Simulation summary

Formula  Symmetry  Functional  Adsorption energy of whole H2 in r2SCAN [eV]
(0001)-oriented rhombohedral InTeS2 surface  R-3m  DFT (r2SCAN)  -0.18